Calculated properties

Q: What does r²SCAN+rVV10 give for Ti2WMoS8 (Imm2) (remark: doubtful: the average over energy may be far from the value at the Fermi level itself, and can even change the other way)?
A: The density of states within about 0.4 eV of the Fermi level is 0.269 states/eV per atom.

Q: What does r²SCAN give for a Ta atom occupying a Ti lattice site (Ta_Ti) in HfTiSe4 (P2/m) (1 in 4)?
A: The density of states within about 0.4 eV of the Fermi level is 0.327 states/eV per atom.

Q: What does mBEEF give for the Zr2NiCu (0 1 0) surface (P2_1/m) (4.1 Å film)?
A: The density of states within about 0.2 eV of the Fermi level is 0.790 states/eV per atom.

Task: estimate the HSE06 result for a neutral Ca monovacancy (V_Ca) (site 2 of 4) in Ca7Sn2GeN2 (Cmmm) (24-atom cell, from the pure elements) (remark: doubtful: it includes the strain energy of another functional's geometry).
Answer: formation energy 2.88 eV

Q: What does r²SCAN+rVV10 give for a Ti atom occupying a Mo lattice site (Ti_Mo) in MgMoN2 (P6_3/mmc) (1 in 8)?
A: The calculated gap between filled and empty levels is 0.000 eV.

Q: What does PBEsol give for the Ti3GaN (1 0 0) surface (P4/mbm) (14.1 Å film)?
A: The density of states within about 0.2 eV of the Fermi level is 0.930 states/eV per atom.

Task: estimate the HSE06 result for a neutral Na monovacancy (V_Na) in NaMnSi2O6 pyroxene (40-atom cell).
Answer: mean outward shift of the defect site's first shell of neighbours 0.090 Å and largest shift of a host atom 0.244 Å

Q: What does HSEsol give for a neutral Te vacancy (site 7 of 7) in W4STe7 (P3m1) (36-atom cell)?
A: The calculated widest gap near the Fermi level is 0.216 eV and the calculated gap between filled and empty levels is 0.216 eV.

Q: What does r²SCAN give for a (110) film of CoGaGe (about 10 Å thick (on the ordered crystal's own axes), with Mn for the outermost Co)?
A: The density of states within about 0.2 eV of the Fermi level is 0.546 states/eV per atom, the spin polarisation near the Fermi level is 2.00 % and the largest spin moment on one atom is 3.790 μB.

Q: What does PBEsol give for the (11-20) facet of LiNbO2 (lithium niobite) (R3m) (10.1 Å film)?
A: The ionization potential is 3.04 eV.

Q: What does LDA give for a neutral Ca monovacancy (V_Ca) in CaP2N4 (Cc) (28-atom cell, from the pure elements) (remark: doubtful: it includes the strain energy of another functional's geometry)?
A: The formation energy is 7.81 eV.

Q: What does r²SCAN give for a Ga atom occupying a Co lattice site (Ga_Co) in a sheet of CoPtSe4 (1 in 6)?
A: The work function is 5.85 eV.

Task: estimate the vdW-DF3-opt2 result for the Sc3RuPd2 (1 0 1) surface (P4/mmm) (9.2 Å film).
Answer: calculated band gap 0.00 eV

Q: What does r²SCAN+D3(BJ) give for In3AlSe6 (Cm)?
A: The lattice constant a is 6.878 Å, the lattice constant b is 3.923 Å and the lattice constant c is 19.32 Å.

Q: What does MACE-MPA-0 (machine-learned potential) give for GeSi8C (Cm)?
A: The bulk modulus is 73 GPa.

Q: What does PET-OMat-S (machine-learned potential) give for Tl5Cl3Br2 (C2/m)?
A: The formation energy is -1.09 eV/atom.